CuScBaSe₃ (space group Cmcm, No. 63) by Hartree-Fock → computed band gap 7.55 eV
CuBa (space group Pnma, No. 62) by r2SCAN meta-GGA → computed band gap 0.00 eV
ilmenite-type ZnSiO₃ by TPSSh → computed band gap 5.09 eV
Fe2Pt3Pd7 (space group C2/m), +3.6% shear strain between [010] and [100] by DFT (PBEsol) → computed band gap 0.00 eV
AlGaRh₂Fe₂Ti₂ (space group P4̄m2, No. 115), applied [100]–[001] shear of +2.25% by HISS → computed band gap 1.48 eV
Co₃RbO₆ (space group C2/m, No. 12), +1% (010) biaxial strain by BEEF-vdW → computed band gap 0.00 eV
Fe₆MnGe₆ (space group P6/mmm, No. 191), +1% strain applied along the [112̄0] axis by PBEsol+DMFT → computed band gap 0.00 eV
AgAl3 (space group P63/mmc) by r2SCAN meta-GGA → computed band gap 0.00 eV